DFT results

| crystal | space group | case | method | strong optical absorption onset E_onset at 10 μm⁻¹ [eV] | optical reflectance for 589 nm light [%] | RI at 589 nm | optical constant k at λ = 589 nm | RI at 193 nm | optical constant k at λ = 193 nm | expt. |
|---|---|---|---|---|---|---|---|---|---|---|
| zinc cadmium tin oxide ZnCdSn2O6 | R32 | - | r2SCAN | 3.483 | 14.37 | 2.220 | 0.037 | 2.301 | 0.601 | - |
| Ca6Si2NF | Fm-3m | - | r2SCAN | 1.186 | 35.64 | 3.456 | 1.275 | 0.848 | 1.619 | - |
| chalcopyrite copper gallium telluride | - | - | HSE06 | 2.059 | 38.09 | 4.139 | 0.575 | 1.922 | 2.081 | refractive index = 2.83 (at 2480 nm) |
| MgZnCdS2Se | Cc | - | HSE06 | 4.402 | 15.06 | 2.268 | 0.000 | 2.515 | 1.460 | - |
| Zr2TiPd3GeSi2 | Imm2 | - | r2SCAN | 1.652 | 53.34 | 5.400 | 2.309 | 1.817 | 2.640 | - |
| barium yttrium gold telluride BaYAuTe3 | Cmcm | - | HSE06 | 2.705 | 29.83 | 3.398 | 0.167 | 1.748 | 1.849 | - |
| K4Li3AgTi2S8 | P1 | - | r2SCAN | 2.646 | 18.35 | 2.461 | 0.277 | 1.834 | 1.206 | - |
| Li3VS3Se | R3m | - | HSE06 | 3.229 | 13.75 | 2.179 | 0.000 | 1.767 | 1.641 | - |
| lithium silver oxide Li5AgO4 | C2/m | - | HSE06 | 3.539 | 11.68 | 2.038 | 0.000 | 1.329 | 0.536 | - |
| Cu3PS4 (copper thiophosphate) | I-42m | As substitutional on P, 1/4 substitution | PBEsol | 1.475 | 31.43 | 3.377 | 0.735 | 2.407 | 1.596 | - |
| NaSbSeS | P2/m | - | optB88-vdW | 1.940 | 44.19 | 4.828 | 0.796 | 0.819 | 1.210 | - |
| copper titanium telluride Cu4TiTe4 | I-42m | - | HSE06 | 2.133 | 38.43 | 4.226 | 0.378 | 2.238 | 2.232 | - |
| Ba3SiO5 | P-43m | - | DD-r²SCANH | 7.456 | 7.207 | 1.734 | 0.000 | 2.035 | 0.049 | - |
| Sn2PbGe2STe4 | P1 | - | mBJ | 1.257 | 57.77 | 4.667 | 3.476 | 1.247 | 1.714 | - |
| Ir4Bi3SbSe4 | R3 | - | HSE06 | 1.999 | 45.87 | 5.094 | 0.712 | 2.006 | 2.406 | - |
| CoRh3As4S4 | R3 | - | r2SCAN | 1.694 | 51.28 | 5.338 | 1.913 | 1.337 | 2.235 | - |
| HfZrSi2O8 | I-4m2 | - | HSE06 | 7.056 | 8.839 | 1.846 | 0.000 | 2.180 | 0.000 | - |
| strontium hafnium zirconium oxide Sr2HfZrO6 | P4/m | - | r2SCAN | 4.902 | 12.25 | 2.077 | 0.000 | 2.432 | 0.811 | - |
| KAsF4 | C2 | - | PBEsol | 4.918 | 5.412 | 1.606 | 0.000 | 2.261 | 0.220 | - |
| LuTaO4 (lutetium tantalate) | I41/a | - | TASK | 5.827 | 11.78 | 2.045 | 0.000 | 2.698 | 0.944 | - |
| SrAg2GeS4 | I222 | - | EV93 | 2.852 | 21.54 | 2.732 | 0.012 | 2.210 | 1.681 | - |
| bismuth tantalum niobium oxide Bi2TaNbO8 | P2 | - | TASK | 3.965 | 16.55 | 2.372 | 0.000 | 2.473 | 1.264 | - |
| BaSiS3 | C2/m | - | PBEsol | 3.417 | 20.15 | 2.629 | 0.000 | 2.508 | 1.793 | - |
| Rh4BiP3S4 | R3 | - | PBE0 | 2.666 | 38.50 | 4.270 | 0.000 | 2.154 | 2.406 | - |